compound	space group	system	functional	remark	result
ordered Hf0.5Zr0.5O2	Pc, #7	Sc_Hf–C_O, polar orthorhombic phase, Hf and Zr in alternate (001) planes, charge +2, spin 1/2, on the O site with 1 Hf and 2 Zr at a mean 2.11 Å, about C1 symmetry, nucleus: Zr with 6 O at 2.02 to 2.35 Å and 1 C at 2.22 Å, 2.22 Å from the atom with the most spin	r²SCAN on HSE06 geometries	the isotropic part is numerically unsure by about 3 MHz; the isotropic part lacks core polarization; in a test radical the isotropic part was over 25% off the all-electron value	isotropic hyperfine parameter a for zirconium-91 1.16 MHz
Ge-I	-	S_Ge–Bi_Ge, at the measured lattice, charge -1, Cs symmetry, local vibrational mode: the 2nd highest of 2	DFT-r2SCAN	less sure, as it changed much with one k-point	mode KE fraction on one Ge at 2.27 Å from defect S (higher of 2 values) 0.21; kinetic energy fraction of the mode localized on the smaller contributor of the 2 Ge neighbors at 2.27 Å from the defect S 0.21; KE(defect S)/KE(mode) 0.12; normalised kinetic energy distribution (KED) weight of the Ge atom contributing more to the mode out of 2 nearby 0.08; fractional contribution of a nearby germanium atom to the kinetic energy of the mode (lesser of 2 such contributions) 0.08